{"compound": "Ti4W6O25 (titanium tungsten oxide)", "space_group": "Cmcm", "method": "DFT (r2SCAN)", "crystal density [g cm⁻³]": 4.72, "signed distance to the hull of all other phases (positive above) [meV/atom]": 69, "E_coh [eV per atom]": 6.52}
{"compound": "intermetallic Fe8Co16BeSn7", "space_group": "Fm-3m", "method": "DFT (r2SCAN)", "shear modulus G [GPa]": 88, "E [GPa]": 228}